Computed values

Q: What does HSE06 + transition-state theory with r2SCAN prefactors give for interstitial H in amorphous InGaZnO4 of low density (4.75 g/cm³) (168-atom sample no. 2) (remark: a learned potential made the glass; the activation energy is too high, to judge by measurements)?
A: The E_a from an Arrhenius fit of the defect diffusivity over 100–400 °C, charge state +1 is 1.66 eV and the lg(D_0 / cm² s⁻¹), charge state +1, Arrhenius fit over 100–400 °C is -1.3.